Simulation summary

ordered In0.125Al0.875N (Cm, monoclinic), Pd_In, alloy with ordered site occupancies
functional: DD-RSH-CAM
ZPL position for hole capture by a center of charge -1: 2.97 eV
lattice reorganization energy λ (h⁺ capture, initial q = -1): 0.54 eV
average phonon energy for hole capture in charge state -1: 80 meV
lower bound on the HR factor for hole capture at charge -1: 6.8
classical activation barrier to radiationless hole capture at a centre of charge -1: 2.73 eV
emission peak energy for radiative hole capture in charge state -1: 2.43 eV

ordered AlSb0.75As0.25 (P-43m, cubic), N_i, alloy with ordered site occupancies
functional: r2SCAN+rVV10 with HSE06 band edges
remark: a lower state may be missing
ZPL position for hole capture by a center of charge -3: 0.80 eV
lattice reorganization energy λ (h⁺ capture, initial q = -3): 0.03 eV
300 K emission peak width (FWHM) for capture of a VBM hole by the -3 charge state: 0.10 eV

BN (F-43m), interstitial Ag
functional: r2SCAN with HSE06 band edges
remark: a lower state may be missing; not converged with the cell's size; the guest may have taken a host atom's site
ZPL position for hole capture by a center of charge -1: 3.04 eV
lattice reorganization energy λ (h⁺ capture, initial q = -1): 0.61 eV
average phonon energy for hole capture in charge state -1: 125 meV
lower bound on the HR factor for hole capture at charge -1: 4.9
classical activation barrier to radiationless hole capture at a centre of charge -1: 2.44 eV
300 K emission peak width (FWHM) for capture of a VBM hole by the -1 charge state: 0.65 eV

MgZn7Se8 (F-43m), Ir on Zn's site, an ordered alloy, on the 4b site with 4 Se neighbours at a mean 2.47 Å
functional: DD-RSH-CAM
ZPL of the conduction-band-to-defect transition (initial charge state +1): 2.39 eV
lattice relaxation energy for electron capture by the +1 charge state: 0.36 eV
⟨ħω⟩ (e⁻ capture, initial q = +1): 25 meV
lower bound to the Huang-Rhys S factor for electron capture at a centre in charge state +1: 14.2
configuration-coordinate crossing-point barrier for electron capture by the +1 charge state: 2.89 eV
emission maximum assuming radiative electron capture by a center of charge +1: 2.03 eV